{"compound": "In3Ga3Sb2P4", "space_group": "Cm, #8", "system": "-0.8% biaxial strain in the (001) plane", "method": "CHGNet 0.3.0+D3(BJ) (machine-learned potential)", "ΔE vs. the undeformed cell [meV atom⁻¹]": 0.375, "⟨σ_∥⟩ (tension positive) [GPa]": -0.346}
{"compound": "SnC", "space_group": "P3m1, #156", "system": "+2.4% biaxial strain in the (0001) plane, other dimensions held", "method": "r²SCAN", "ΔE vs. the undeformed cell [meV atom⁻¹]": 19.44, "⟨σ_∥⟩ (tension positive) [GPa]": 7.628}
{"compound": "CaGe3S4", "space_group": "Pm, #6", "system": "+1.2% biaxial strain in the (010) plane", "method": "BEEF-vdW", "ΔE vs. the undeformed cell [meV atom⁻¹]": 1.126, "⟨σ_∥⟩ (tension positive) [GPa]": 0.725}
{"compound": "AgAlO2", "space_group": "P63/mmc, #194", "system": "+0.75% uniaxial strain along [1-100]", "method": "GGA-PBEsol", "ΔE vs. the undeformed cell [meV atom⁻¹]": 0.441, "uniaxial stress σ (positive in tension) [GPa]": 1.999}
{"compound": "AuCu I", "system": "-1.6% uniaxial strain along [001]", "method": "N12", "remark": "doubtful: the k-mesh, or the interpolation on it, may be too coarse", "ΔE vs. the undeformed cell [meV atom⁻¹]": 0.959, "uniaxial stress σ (positive in tension) [GPa]": -0.537}
{"compound": "Mg2Cd2HgTe5", "space_group": "Imm2, #44", "system": "+0.8% biaxial strain in the (100) plane", "method": "GGA-PBEsol", "ΔE vs. the undeformed cell [meV atom⁻¹]": 0.828, "⟨σ_∥⟩ (tension positive) [GPa]": 0.490}
{"compound": "wurtzite ZnO", "system": "-0.5% uniaxial strain along [1-100]", "method": "r²SCAN", "ΔE vs. the undeformed cell [meV atom⁻¹]": 0.109, "uniaxial stress σ (positive in tension) [GPa]": -0.590}
{"compound": "MgLa2SiO6", "space_group": "I4/m, #87", "system": "+2.4% biaxial strain in the (001) plane, other dimensions held", "method": "GGA-PBEsol", "ΔE vs. the undeformed cell [meV atom⁻¹]": 15.45, "⟨σ_∥⟩ (tension positive) [GPa]": 8.804}
{"compound": "ZrS2", "space_group": "P63mc", "system": "+3% uniaxial strain along [11-20]", "method": "rVV10", "ΔE vs. the undeformed cell [meV atom⁻¹]": 7.466, "uniaxial stress σ (positive in tension) [GPa]": 3.352}
{"compound": "wurtzite BeTe", "system": "-1.2% biaxial strain in the (0001) plane", "method": "PET-MAD-S 1.6 (machine-learned potential)", "ΔE vs. the undeformed cell [meV atom⁻¹]": 2.798, "⟨σ_∥⟩ (tension positive) [GPa]": -1.682}
{"compound": "Hg2Zn4S5Se", "space_group": "R3m", "system": "+2% biaxial strain in the (0001) plane", "method": "DFT-LDA", "ΔE vs. the undeformed cell [meV atom⁻¹]": 6.455, "⟨σ_∥⟩ (tension positive) [GPa]": 2.392}
{"compound": "YSeO3F", "space_group": "P21/m, #11", "system": "-0.75% uniaxial strain along [100]", "method": "r2SCAN+D3(BJ)-ATM", "ΔE vs. the undeformed cell [meV atom⁻¹]": 0.466, "uniaxial stress σ (positive in tension) [GPa]": -1.199}
{"compound": "ordered ZnS0.8Te0.2", "space_group": "P3m1, #156", "system": "-3% uniaxial strain along [1-100], other dimensions held", "method": "GGA-PBEsol", "ΔE vs. the undeformed cell [meV atom⁻¹]": 6.889, "uniaxial stress σ (positive in tension) [GPa]": -3.566}
{"compound": "ordered Hf0.5Zr0.5S2", "space_group": "P2/m, #10", "system": "-2.4% biaxial strain in the (001) plane, other dimensions held", "method": "rev-vdW-DF2", "ΔE vs. the undeformed cell [meV atom⁻¹]": 8.585, "⟨σ_∥⟩ (tension positive) [GPa]": -2.692}
{"compound": "Hf2SnS4Se2", "space_group": "P-3m1, #164", "system": "+1.8% shear strain between [0001] and [1-100]", "method": "r2SCAN+D3(BJ)", "ΔE vs. the undeformed cell [meV atom⁻¹]": 0.188, "shear stress [GPa]": 0.137}
{"compound": "VPbO2", "space_group": "R-3m", "system": "+3% uniaxial strain along [1-100]", "method": "GGA-PBEsol", "remark": "doubtful", "ΔE vs. the undeformed cell [meV atom⁻¹]": -2.449}
{"compound": "Cs3Au2I", "space_group": "Immm, #71", "system": "-3% uniaxial strain along [001], other dimensions held", "method": "r²SCAN", "ΔE vs. the undeformed cell [meV atom⁻¹]": 2.349, "uniaxial stress σ (positive in tension) [GPa]": -0.493}
{"compound": "Sr2AsCl", "space_group": "R-3m, #166", "system": "+3% biaxial strain in the (0001) plane, other dimensions held", "method": "r2SCAN+rVV10", "ΔE vs. the undeformed cell [meV atom⁻¹]": 14.62, "⟨σ_∥⟩ (tension positive) [GPa]": 2.399}
{"compound": "Ca2ThS4", "space_group": "Cmmm, #65", "system": "-4.5% uniaxial strain along [001]", "method": "r2SCAN+D3(BJ)-ATM", "ΔE vs. the undeformed cell [meV atom⁻¹]": 16.88, "uniaxial stress σ (positive in tension) [GPa]": -4.442}
{"compound": "K2Li2SnTe4", "space_group": "Fmm2, #42", "system": "+2.4% biaxial strain in the (001) plane", "method": "GGA-PBEsol", "ΔE vs. the undeformed cell [meV atom⁻¹]": 4.505, "⟨σ_∥⟩ (tension positive) [GPa]": 0.937}
{"compound": "TiS3", "space_group": "Cmcm", "system": "-1.5% biaxial strain in the (010) plane", "method": "rVV10", "ΔE vs. the undeformed cell [meV atom⁻¹]": 4.159, "⟨σ_∥⟩ (tension positive) [GPa]": -2.367}
{"compound": "Zn5S2Se2Te", "space_group": "R3m, #160", "system": "+1.5% biaxial strain in the (10-10) plane", "method": "GGA-PBEsol", "ΔE vs. the undeformed cell [meV atom⁻¹]": 3.607, "⟨σ_∥⟩ (tension positive) [GPa]": 1.721}
{"compound": "YAlO3 perovskite", "system": "-1.2% uniaxial strain along [100]", "method": "r²SCAN", "ΔE vs. the undeformed cell [meV atom⁻¹]": 1.151, "uniaxial stress σ (positive in tension) [GPa]": -3.031}
{"compound": "GeO2", "space_group": "Ima2, #46", "system": "+2% uniaxial strain along [100], other dimensions held", "method": "r²SCAN", "ΔE vs. the undeformed cell [meV atom⁻¹]": 2.722, "uniaxial stress σ (positive in tension) [GPa]": 2.292}